Computed values

Task: estimate the vdW-DF-C09 result for the (101) surface of CaTaIr [P4/nmm] (7.5 Å film).
Answer: N(E) within ~0.2 eV of E_F 0.881 states/eV per atom

Q: What does SevenNet-l3i5 (machine-learned potential) give for the V_{Se}[0] defect (next to 6 Sc) in monoclinic ScSbSeTe₂ [C2/m] (30-atom host supercell, chemical potentials taken from the elemental phases) (remark: doubtful: it includes the strain energy of another functional's geometry)?
A: The E_form is 3.71 eV.

Task: estimate the r²SCAN result for a (0001) slab of trigonal Bi₂Hg [P3̄m1] (10.7 Å thick).
Answer: calculated electronic band gap 0.00 eV

Q: What does LDA give for monoclinic ordered GaP₀.₄As₀.₂Sb₀.₄ [C2]?
A: The calculated energy gap between occupied and unoccupied states is 0.098 eV.